We ran r²SCAN on ReRh (P-6m2) and found that its density is 17.04 g cm⁻³, its energy relative to competing phases is 80 meV per atom, its crystal binding energy relative to isolated atoms is 6.62 eV per atom and its D(EF) is 0.81 per eV per atom. We ran an optimally tuned hybrid with spin-orbit coupling on BaPb2Cl6 (P-62m) and found that its calculated band gap Eg is 4.61 eV.